Calculated properties

* B2 NiMn (Pm-3m), (110) surface plane, thickness t = 12.2 Å: DFT (PBEsol) electron work function 4.73 eV
* C54 TiGe2 (Fddd), (100) surface plane, thickness t = 3.7 Å: revPBE electron work function 3.87 eV
* C40 WSi2, (0001) surface plane, thickness t = 6.6 Å: DFT (PBE) electron work function 4.36 eV [expt.: WSi2 (I4/mmm): work function = 4.62 eV]
* C14 ScMn2, (10-10) surface plane, thickness t = 8.4 Å: DFT (r2SCAN) (remark: doubtful) electron work function 3.24 eV
* MoSeTe (R3m), nanosheet, number of layers: 4: r2SCAN+D3(BJ) (remark: doubtful) electron work function 5.63 eV
* Co2Cu (I4/mmm), (110) surface plane, thickness t = 7.2 Å: DFT (PBE) electron work function 4.68 eV
* ordered Ta0.5Nb0.5Tc (Fm-3m), (110) surface plane, thickness t = 6.8 Å: DFT (PBE) electron work function 4.63 eV
* Ni2Cu5 (C2/m), (100) surface plane, thickness t = 12.4 Å: DFT (PBEsol) electron work function 4.67 eV
* cubic BAs (F-43m), (110) surface plane, thickness t = 5.1 Å: LAK electron work function 5.71 eV
* Ti2Ga, (10-10) film, about 8 Å thick: DFT (PBEsol) electron work function 3.93 eV
* W2Cr5 (C2/m), (110) surface plane, thickness t = 12.0 Å: DFT (r2SCAN) (remark: doubtful) electron work function 4.48 eV
* Fe3CoPtNi (Amm2), (010) surface plane, thickness t = 3.7 Å: DFT (r2SCAN) electron work function 4.67 eV
* 1T-TiSe2 (P-3m1), sheet, 1 layer: PBE+D3(BJ) electron work function 5.28 eV
* Fe2RuPb (Fm-3m), (110) surface plane, thickness t = 4.3 Å: DFT (PBE) electron work function 4.24 eV
* NiSi2 (Fm-3m), (111) surface plane, thickness t = 6.2 Å: DFT (LDA) electron work function 4.60 eV [expt.: NiSi2 (Fm-3m): work function = 5.03 eV]
* MoS2, Sb substituting for Mo (Sb_Mo) in a sheet, 1 in every 12 substituted: DFT (PBEsol) electron work function 5.68 eV
* TiNbO4 (Cmmm), (100) surface plane, thickness t = 13.2 Å: optB86b-vdW+U electron work function 4.84 eV
* LiAg2 (P-3m1), (0001) surface plane, thickness t = 20.6 Å: DFT (PBEsol) electron work function 3.97 eV
* YCBr, N substituting for C (N_C) in a sheet, 25% N-doped: PBE+SOC (remark: doubtful) electron work function 4.37 eV
* Na3Bi (Fm-3m), (110) surface, 16.1 Å film: DFT (PBEsol) electron work function 3.32 eV
* CoNiB (Fmmm), (110) surface plane, thickness t = 7.1 Å: vdW-DF electron work function 4.62 eV
* TiNbRu2 (P4/mmm), (110) surface plane, thickness t = 8.7 Å: DFT (PBE) electron work function 4.44 eV
* RuNiGeSi (Pmn21), (010) surface, 16.5 Å film: DFT (PBEsol) electron work function 4.62 eV
* Ru2IrCo (I4/mmm), (100) surface plane, thickness t = 7.4 Å: DFT (PBE) electron work function 5.07 eV